Computed values

Task: estimate the rev-vdW-DF2 result for adsorbed AlCl3 on the aluminum-terminated (110) surface of Al3Ti already bearing 8.6 CH3 per square nanometer (surface cell area 1.4 nm²) (remark: the surface itself rearranges; the layer rearranges into a lower form than its reference; an adsorbed state may be short-lived; the layer has a lower arrangement that the search missed; the layer is metastable).
Answer: longest Al-Cl bond length within the adsorbate 2.14 Å